DFT results

At the PBEsol level, Y2Mo2O7 (Fd-3m) shows an electronic density of states near the Fermi level (within about 0.4 eV) of 0.309 states/eV per atom, a spin polarization near EF of 80.41 % and a largest local spin magnetic moment μ_spin of 1.685 Bohr magnetons.

At the r2SCAN level, Sc3TiAl2O9 (P-3m1) (remark: doubtful: the cells may be in different spin or electronic states, so their differences needn't come from the stated change) shows an electronic density of states near the Fermi level (within about 0.4 eV) of 0.405 states/eV per atom.

At the rVV10 level, TiAs4 (Cmmm) shows an electronic density of states near the Fermi level (within about 0.4 eV) of 0.528 states/eV per atom, a VRH shear modulus G of 39.11 GPa, an aggregate Young's modulus Y (VRH) of 98.77 GPa and a νH of 0.263.

At the r²SCAN+D3(BJ) level, TiMo3Se6Te2 (Imm2) (+0.75% biaxial strain in the (010) plane) shows an electronic density of states near the Fermi level (within about 0.4 eV) of 0.425 states/eV per atom, a strain energy of 1.143 meV/atom and an average in-plane stress (tensile positive) of 1.290 GPa.

According to BEEF-vdW, Ag3Mn3VS8 (R-3m) (+0.75% biaxial strain in the (0001) plane) has an electronic density of states near the Fermi level (within about 0.4 eV) of 0.516 states/eV per atom, a spin polarization near EF of 31.40 % and a largest local spin magnetic moment μ_spin of 3.460 Bohr magnetons.

At the r2SCAN level, Sr6LiMgIn4 (C2/m) (-1% uniaxial strain along [100]) shows an electronic density of states near the Fermi level (within about 0.4 eV) of 0.669 states/eV per atom.

According to MVS, TiVMn4 (P-3m1) (on the lattice of TiNbMn4) has an electronic density of states near the Fermi level (within about 0.4 eV) of 1.409 states/eV per atom.

At the PBEsol level, CrPt12Sn3 (P4/mmm) (on the lattice of CrNi12Sn3) shows an electronic density of states near the Fermi level (within about 0.4 eV) of 0.509 states/eV per atom, a spin polarization near EF of 42.47 % and a largest local spin magnetic moment μ_spin of 2.249 Bohr magnetons.

According to HSE06+D3(BJ), Sn4Ta4TeSe3 (I4mm) (+2% biaxial strain in the (001) plane, other dimensions held) has an electronic density of states near the Fermi level (within about 0.4 eV) of 0.335 states/eV per atom and an average in-plane stress (tensile positive) of 3.548 GPa.

According to PBEsol, Ti3ZrRu4 (C2/m) has an electronic density of states near the Fermi level (within about 0.4 eV) of 0.326 states/eV per atom, a VRH shear modulus G of 103.1 GPa, an aggregate Young's modulus Y (VRH) of 267.8 GPa, a νH of 0.298, a longitudinal sound velocity vl (polycrystalline) of 6.335 km/s and a vt (polycrystal) of 3.397 km/s.

According to r²SCAN+D3(BJ), TiVSn2S8 (P2/m) has an electronic density of states near the Fermi level (within about 0.4 eV) of 0.271 states/eV per atom, a spin polarization near EF of 58.81 % and a largest local spin magnetic moment μ_spin of 1.130 Bohr magnetons.

According to PBEsol, In5GaSe8 (I-4) (on the lattice of In5GaS8) has an electronic density of states near the Fermi level (within about 0.4 eV) of 0.200 states/eV per atom.